DFT results

α-GeTe in R3m, interstitial Cu, with the pure elements as reservoirs by r2SCAN+rVV10 with HSE06 band edges (remark: a lower state may be missing; not checked against measurements) => formation energy with Fermi level in mid gap 1.10 eV, most stable charge with Fermi level in mid gap 1 e
hexagonal cadmium(II) sulfide, F interstitial, Δμi = 0 for all elements, relative to the elemental phases by rev-vdW-DF2 with HSE06 band edges (remark: a lower state may be missing; not checked against measurements) => formation energy with Fermi level in mid gap -1.88 eV, most stable charge with Fermi level in mid gap -1 e
ZnMgO₂ in Pmc2₁, As dopant on a Zn site, atomically ordered alloy, each species in equilibrium with its pure elemental phase by rev-vdW-DF2 with HSE06 band edges (remark: not checked against measurements) => formation energy with Fermi level in mid gap 1.93 eV, most stable charge with Fermi level in mid gap 1 e
β-trisilicon tetranitride, Sc dopant on a Si site, Δμi = 0 for all elements, relative to the elemental phases by rev-vdW-DF2 with HSE06 band edges (remark: not converged with the cell's size; not checked against measurements) => formation energy with Fermi level in mid gap 0.12 eV, most stable charge with Fermi level in mid gap -1 e
2H-tungsten disulphide, Si dopant on a S site, Δμi = 0 for all elements, relative to the elemental phases by r2SCAN+rVV10 with HSE06 band edges (remark: not checked against measurements) => formation energy with Fermi level in mid gap 3.35 eV, most stable charge with Fermi level in mid gap -1 e
zinc-blende gallium(III) arsenide in F-43m, Sn dopant on a Ga site, Δμi = 0 for all elements, relative to the elemental phases by rev-vdW-DF2 with HSE06 band edges (remark: not checked against measurements) => formation energy with Fermi level in mid gap 0.97 eV, most stable charge with Fermi level in mid gap 1 e
zinc-blende InAs in F-43m, I on As's site, with the pure elements as reservoirs by hybrid DFT (HSE06) (remark: not checked against measurements) => formation energy with Fermi level in mid gap 0.05 eV, most stable charge with Fermi level in mid gap 2 e, formation energy with Fermi level at valence band top (charge +2) -0.38 eV
tetragonal lead titanium oxide, W dopant on a Ti site, Δμi = 0 for all elements, relative to the elemental phases by rev-vdW-DF2 with HSE06 band edges (remark: not checked against measurements) => formation energy with Fermi level in mid gap 2.67 eV, most stable charge with Fermi level in mid gap 2 e
IGZO in R3m, Mg dopant on a Zn site, Δμi = 0 for all elements, relative to the elemental phases by r2SCAN with HSE06 band edges (remark: not checked against measurements) => formation energy with Fermi level in mid gap -2.61 eV, most stable charge with Fermi level in mid gap 0.00 e
anatase (titania), Cu interstitial, Δμi = 0 for all elements, relative to the elemental phases by rev-vdW-DF2 with HSE06 band edges (remark: a lower state may be missing; not checked against measurements) => formation energy with Fermi level in mid gap -0.33 eV, most stable charge with Fermi level in mid gap 2 e
GaAl7N8 in Cm, B on N's site, an ordered alloy, on the 4b site with 3 Al + 1 Ga neighbours at a mean 1.90 Å, with the pure elements as reservoirs by r2SCAN with HSE06 band edges (remark: not checked against measurements) => formation energy with Fermi level in mid gap 6.88 eV, most stable charge with Fermi level in mid gap 0.00 e
2H-molybdenum(IV) selenide in P6₃/mmc, Cu interstitial, Δμi = 0 for all elements, relative to the elemental phases by rev-vdW-DF2 with HSE06 band edges (remark: a lower state may be missing; not checked against measurements) => formation energy with Fermi level in mid gap 1.22 eV, most stable charge with Fermi level in mid gap 1 e
hafnium zirconate in P2₁, P dopant on a Zr site, atomically ordered alloy, each species in equilibrium with its pure elemental phase by r2SCAN with HSE06 band edges (remark: not checked against measurements) => formation energy with Fermi level in mid gap 6.84 eV, most stable charge with Fermi level in mid gap 1 e
rhombohedral perovskite lanthanum aluminum oxide, Cl dopant on an O site, Δμi = 0 for all elements, relative to the elemental phases by rev-vdW-DF2 with HSE06 band edges (remark: not converged with the cell's size; not checked against measurements) => formation energy with Fermi level in mid gap 4.35 eV, most stable charge with Fermi level in mid gap 1 e
sphalerite zinc telluride, Mg dopant on a Zn site, Δμi = 0 for all elements, relative to the elemental phases by r2SCAN+rVV10 with HSE06 band edges (remark: not checked against measurements) => formation energy with Fermi level in mid gap -0.83 eV, most stable charge with Fermi level in mid gap 0.00 e
alpha-aluminium oxide in R-3c, K dopant on an Al site, Δμi = 0 for all elements, relative to the elemental phases by r2SCAN with HSE06 band edges (remark: not converged with the cell's size; not checked against measurements) => formation energy with Fermi level in mid gap 8.06 eV, most stable charge with Fermi level in mid gap -2 e
zinc-blende aluminium arsenide, Si dopant on an Al site, Δμi = 0 for all elements, relative to the elemental phases by hybrid DFT (HSE06) (remark: not checked against measurements) => formation energy with Fermi level in mid gap 1.30 eV, most stable charge with Fermi level in mid gap 1 e, formation energy with Fermi level at valence band top (charge +1) 0.26 eV
monoclinic HfO2 in P21/c, interstitial As, with the pure elements as reservoirs by r2SCAN with HSE06 band edges (remark: a lower state may be missing; an unsure finite-size correction; not checked against measurements) => formation energy with Fermi level in mid gap 5.07 eV, most stable charge with Fermi level in mid gap 3 e
Al7BN8 in Cm, Si on B's site, an ordered alloy, with the pure elements as reservoirs by hybrid DFT (HSE06) (remark: not checked against measurements) => formation energy with Fermi level in mid gap -1.94 eV, most stable charge with Fermi level in mid gap 1 e, formation energy with Fermi level at valence band top (charge +1) -4.46 eV
beta-carborundum, Cr dopant on a C site, Δμi = 0 for all elements, relative to the elemental phases by r2SCAN with HSE06 band edges (remark: not checked against measurements) => formation energy with Fermi level in mid gap 5.73 eV, most stable charge with Fermi level in mid gap 1 e
bixbyite In2O3 in Ia-3, Ta on In's site, on the 24d site with 6 O neighbours at a mean 2.19 Å, with the pure elements as reservoirs by r2SCAN with HSE06 band edges (remark: not checked against measurements) => formation energy with Fermi level in mid gap -6.34 eV, most stable charge with Fermi level in mid gap 2 e
Al₃YN₄ in Cm, Ta dopant on an Al site, atomically ordered alloy, substitution at the 2a Wyckoff site, 4 neighbouring N atoms, average site–N distance 1.95 Å, atoms exchanged with the pure elements by hybrid DFT (HSE06) (remark: a hybrid suits this metal reservoir poorly; not checked against measurements) => formation energy with Fermi level in mid gap -0.16 eV, most stable charge with Fermi level in mid gap 2 e, formation energy with Fermi level at valence band top (charge +2) -3.90 eV, formation energy with Fermi level at valence band top (charge +1) -0.99 eV, formation energy with Fermi level at valence band top (charge 0) 2.35 eV, formation energy with Fermi level at valence band top (charge -1) 6.04 eV
2H-WSe2 in P63/mmc, Be on W's site, with the pure elements as reservoirs by rev-vdW-DF2 with HSE06 band edges (remark: a lower state may be missing; not checked against measurements) => formation energy with Fermi level in mid gap 3.43 eV, most stable charge with Fermi level in mid gap -1 e
h-boron nitride, Al interstitial, Δμi = 0 for all elements, relative to the elemental phases by rev-vdW-DF2 with HSE06 band edges (remark: a lower state may be missing; not checked against measurements) => formation energy with Fermi level in mid gap 4.43 eV, most stable charge with Fermi level in mid gap 1 e
t-zirconium oxide, Se dopant on an O site, Δμi = 0 for all elements, relative to the elemental phases by rev-vdW-DF2 with HSE06 band edges (remark: not checked against measurements) => formation energy with Fermi level in mid gap 7.10 eV, most stable charge with Fermi level in mid gap 0.00 e
corundum-type gallia, P dopant on an O site, Δμi = 0 for all elements, relative to the elemental phases by r2SCAN with HSE06 band edges (remark: an unsure finite-size correction; not checked against measurements) => formation energy with Fermi level in mid gap 4.94 eV, most stable charge with Fermi level in mid gap 5 e
CdI2-type hafnium disulphide, Cr dopant on a Hf site, Δμi = 0 for all elements, relative to the elemental phases by rev-vdW-DF2 with HSE06 band edges (remark: not checked against measurements) => formation energy with Fermi level in mid gap 3.09 eV, most stable charge with Fermi level in mid gap -1 e
zinc-blende AlP in F-43m, S on P's site, with the pure elements as reservoirs by hybrid DFT (HSE06) (remark: not checked against measurements) => formation energy with Fermi level in mid gap -0.70 eV, most stable charge with Fermi level in mid gap 1 e, formation energy with Fermi level at valence band top (charge +1) -1.84 eV
AlIn₃As₄ in P-43m, Sb dopant on an In site, atomically ordered alloy, each species in equilibrium with its pure elemental phase by rev-vdW-DF2 with HSE06 band edges (remark: not checked against measurements) => formation energy with Fermi level in mid gap 1.38 eV, most stable charge with Fermi level in mid gap 2 e
InAl7N8 in Cm, Br on N's site, an ordered alloy, on the 2a site with 4 Al neighbours at a mean 1.94 Å, with the pure elements as reservoirs by rev-vdW-DF2 with HSE06 band edges (remark: a lower state may be missing; not converged with the cell's size; not checked against measurements) => formation energy with Fermi level in mid gap 3.42 eV, most stable charge with Fermi level in mid gap 2 e
wurtzite zinc(II) oxide, Co dopant on a Zn site, Δμi = 0 for all elements, relative to the elemental phases by r2SCAN with HSE06 band edges (remark: not checked against measurements) => formation energy with Fermi level in mid gap 0.88 eV, most stable charge with Fermi level in mid gap 1 e
alpha-quartz germanium oxide in P3₁21, Mg interstitial, Δμi = 0 for all elements, relative to the elemental phases by rev-vdW-DF2 with HSE06 band edges (remark: a lower state may be missing; not checked against measurements) => formation energy with Fermi level in mid gap -3.85 eV, most stable charge with Fermi level in mid gap 2 e